Simulation summary

crystal, symmetry, case, functional, remark, result
Te₂Se, R3m, -2.4% (0001) biaxial strain, HSE06+D3, -, calculated smallest direct gap 1.135 eV
C₆H₁₆CoN₁₀O₈, P1̄, -, r2SCAN+D3(BJ), -, net moment 0.07 μB per atom
MoTaCr₂C₄, Pmm2, "Pmm2 ordering, 22% unlike pairs", PET-OMat-S (machine-learned potential), -, volume 9.6 Å³ per atom
CuSc₂O₄, I4/mmm, -, PBEsol, -, density of states within about 0.2 eV of the Fermi level 0.088 states/eV per atom; elastic constant C11 393.0 GPa; elastic constant C12 218.3 GPa; elastic constant C13 40.94 GPa; elastic constant C33 303.0 GPa; elastic constant C44 -5.21 GPa
YMn2Ga2, I4/mmm, -, PBEsol, not the ground state, volume 16.6 Å³ per atom
PbLa₃N₂, I4/mmm, -, mBEEF, -, density of states within about 0.2 eV of the Fermi level 0.538 states/eV per atom
C₂H₁₂N₁₂O₄, C2/c, pressure: 2 GPa, DD-r2SCANH, -, calculated smallest direct gap 4.798 eV
NiFe₂Hf₃, P4/mmm, -, WC, -, calculated band gap 0.00 eV
Ta₄GaIn₃O₁₆, C2, -, MS2, doubtful: it includes the strain energy of another functional's geometry, energy of formation -2.50 eV per atom
BiAs7S12, Pm, +0.8% biaxial strain in the (010) plane, r2SCAN+D3(BJ), -, volume 22.7 Å³ per atom
NbFeGe₂, Pmmn, FM configuration, r2SCAN, -, volume 15.3 Å³ per atom
Ta₂PbO₆, Pmma, -, r2SCAN, -, density 8.543 g/cm³; mean distance to the nearest neighbour 2.029 Å; lattice constant a 10.37 Å; lattice constant b 3.889 Å; lattice constant c 6.415 Å; mean distance from the Ta site to its 6 nearest neighbours 1.986 Å
BiHfLaO₆, P312, -, HSE06, -, energy of formation -2.57 eV per atom
NbTl₂O₃F, I4mm, -, PBEsol, doubtful, mean electron mass 0.44 electron masses
Cd₄SSe₂Te, P4/mmm, pressure: 3 GPa, r2SCAN, -, lattice constant a 4.020 Å; lattice constant c 11.30 Å; density 6.980 g/cm³; mean distance to the nearest neighbour 2.722 Å; shortest distance from Te to its first shell of neighbours 2.843 Å; longest distance from Te to its first shell of neighbours 3.019 Å
Al₃GaN₂P₂, P3m1, -1.5% (112̄0) biaxial strain, r2SCAN, -, volume 15.0 Å³ per atom
TaSe2, R-3m, +1.6% uniaxial strain along [1-100], r2SCAN+D3(BJ), -, "density of states within about 0.2 eV of the Fermi level 0.555 states/eV per atom; mean Fermi velocity 4.895 10⁵ m/s; energy relative to the unstrained cell 2.233 meV/atom; uniaxial stress, positive in tension 1.936 GPa"
antiperovskite InSc₃N, Pm3̄m, pressure: 1.5 GPa, HSEsol, -, density of states within about 0.2 eV of the Fermi level 0.378 states/eV per atom
CuNiCr₂, P4/mmm, constrained to the Cr₂PtCu lattice, PBEsol, -, mean distance to the nearest neighbour 2.548 Å; mean distance from the Ni site to its 12 nearest neighbours 2.619 Å
Au₆TaMg, P4/mmm, -, HISS, -, volume 17.5 Å³ per atom
WAs₂, Cmc2₁, -, PET-MAD-S 1.6 (machine-learned potential), -, lowest optical phonon at the zone centre (negative if imaginary) 126.7 cm⁻¹
C₁₈H₁₄O₂Se₂, P1̄, "ε_biax = +1.5% in the (010) plane, all other strains zero", r2SCAN+rVV10+SOC, doubtful, mean electron mass 1.23 electron masses
VSn₂Al₃Ca₃O₁₄, P321, -, optB88-vdW, doubtful: it includes the strain energy of another functional's geometry, energy of formation -2.76 eV per atom
NbHfBa₂O₆, Fm3̄m, "ε_biax = +3% in the (111) plane, all other strains zero", TASK, -, calculated band gap 0.00 eV